TASK gives an O vacancy with added 2 H near the interface of amorphous HfO2 on monolayer WSe2 (depth in a-HfO2 = 2.0 Å, relative to interface 1) (remark: one site in one model; shallow levels aren't counted; the passivant doesn't stay bonded at the defect; a nearby site is lower; a lower state of another sort isn't counted) a ground-state charge for an electron chemical potential at the VBM of monolayer WSe2 of 4 e and a net charge of the most stable defect state when the Fermi level is aligned with the CBM of the WSe2 monolayer of 0.00 e.
TASK predicts that a Se vacancy near the interface of h-BN on monolayer WSe2 (1.6 Å from interface 2 on the monolayer WSe2 side, 3-fold W-coordinated site) (remark: one site in one model; shallow levels aren't counted) has a ground-state charge for an electron chemical potential at the VBM of monolayer WSe2 of 0.00 e and a net charge of the most stable defect state when the Fermi level is aligned with the CBM of the WSe2 monolayer of -1 e.